First-principles data

| formula | symmetry | theory | electron-phonon mass enhancement parameter λ |
|---|---|---|---|
| ScZrN2 | P4/mmm | linear response in PBEsol | 0.39 |
| ThSiI | P-3m1 | linear response in PBEsol | 0.22 |
| BeThB | P6̄m2 | linear response in PBEsol | 0.78 |
| AlPdLi₂ | F4̄3m | linear response in PBEsol | 0.36 |
| AuBaRa | R3m | linear response in PBEsol | 0.33 |
| AlGa₂Li | P4/mmm | linear response in PBEsol | 0.54 |
| Pd₂NaSb | Fm3̄m | linear response in PBEsol | 0.67 |
| Mg₆Sc | R3̄m | linear response in PBEsol | 0.34 |
| Bi₂AgLu | P4/nmm | linear response in PBEsol | 0.36 |
| SrCuSi | P-6m2 | linear response in PBEsol | 0.39 |
| InLi₅B₄ | P2/m | linear response in PBEsol | 0.48 |
| Ag₂Ra | P6/mmm | linear response in PBEsol | 0.21 |